Task: estimate the PBE+D3(BJ) result for a freestanding sheet of WSSe (space group No. 164) (3 layers).
Answer: mean nearest-neighbour (NN) spacing 2.454 Å, vertical distance between the top and bottom atoms 15.76 Å and mean layer spacing 6.249 Å